{"compound": "BaMnS4Sn", "space_group": "Fdd2", "method": "r2SCAN+rVV10", "shear modulus [GPa]": 17.0, "E-modulus [GPa]": 44.3, "Poisson ratio (ν)": 0.30, "mass per unit volume [g/cm3]": 3.85, "bulk modulus [GPa]": 36.5, "universal elastic anisotropy index": 0.29, "experiment": "density 3.828 g/cm³ (orthorhombic, single crystal, X-ray density)"}
{"compound": "MgPd2Sc4Zn", "space_group": "R-3m", "method": "r2SCAN", "average volume per atom [Å³ per atom]": 19}
{"compound": "Al3Au2Ca", "space_group": "C2/m", "method": "r2SCAN", "unscreened plasma frequency [eV]": 4.88, "rms electron group velocity at EF [×10⁵ m/s]": 6.97, "electrical resistivity times electron MFP [×10⁻¹⁶ Ω m²]": 15.0, "lowest free-carrier plasma energy [eV]": 3.90, "Drude plasma energy (maximum over directions) [eV]": 5.80, "resistivity scaling figure of merit ρλ for the best axis [×10⁻¹⁶ Ω m²]": 11.3}
{"compound": "As4Ca2GaNi3", "space_group": "P-4m2", "method": "r2SCAN", "average interband ε₂ between 800 and 2500 nm": 28}
{"compound": "Au4InSn5", "space_group": "Immm", "method": "r2SCAN", "N_5d(EF) of Au in states/(eV·Au atom)": 0.080, "N_5s(EF) of In in states/(eV·In atom)": 0.10, "N_5p(EF) of In in states/(eV·In atom)": 0.40, "N_5s(EF) of Sn in states/(eV·Sn atom)": 0.078, "N_5p(EF) of Sn in states/(eV·Sn atom)": 0.41}
{"compound": "Pr6RuBr10", "space_group": "P-1", "method": "r2SCAN+rVV10", "remark": "4f levels left out; 4f moments left out", "pressure coefficient of the band gap dE_g/dP [meV/GPa]": -49.7, "calculated volume deformation potential of the band gap aV [eV]": 0.87, "calculated V(∂Eg^dir/∂V) [eV]": 0.78, "log-log slope of magnetic moment versus volume": 0.20, "bulk modulus [GPa]": 17.5}
{"compound": "Ir2NiW", "space_group": "Pmmm", "method": "r2SCAN", "real part of the dielectric function at 633 nm": 3.2, "ε″(633 nm)": 38}
{"compound": "AsLiNpO6", "space_group": "P-1", "method": "r2SCAN", "energy above the ground-state hull [meV per atom]": 0.0, "atomization energy per atom [eV atom⁻¹]": 5.18, "mass per unit volume [g/cm3]": 5.36, "SOC-corrected formation energy [eV atom⁻¹]": -2.318}